ZnMnAlS4 [Imma] | DFT-r2SCAN (remark: without LO-TO splitting) | highest zone-center phonon: 408 cm-1
CuAl2Cr3Se8 [R3m] | DFT-r2SCAN (remark: without LO-TO splitting) | highest zone-center phonon: 349 cm-1
rhombohedral double perovskite Ba2BiTaO6 | DFT-r2SCAN (remark: without LO-TO splitting) | highest zone-center phonon: 776 cm-1
RhBO3 [R-3c, #167] | DFT-r2SCAN (remark: without LO-TO splitting) | highest zone-center phonon: 1299 cm-1
ZnVO(PO4) [C2/c, #15] | r2SCAN+U (remark: without LO-TO splitting) | highest zone-center phonon: 1090 cm-1
Ca7Mg2N6 [C2/m, #12] | DFT-r2SCAN (remark: without LO-TO splitting) | highest zone-center phonon: 530 cm-1
Cs2KRhF6 [Fm-3m] | DFT-r2SCAN (remark: without LO-TO splitting) | highest zone-center phonon: 536 cm-1
CrUO4 [Pbcn] | r2SCAN+U (remark: without LO-TO splitting) | highest zone-center phonon: 725 cm-1